{"formula": "Br3 Cl1 Ta1", "sg": "C2/m, #12", "xc": "HSE", "average volume per atom [Å^3/atom]": 34.6}
{"formula": "Ba1 Cu1 Si1", "sg": "P6_3/mmc, #194", "case": "(10-13) facet", "xc": "r2SCAN+rVV10", "WF [eV]": 2.62}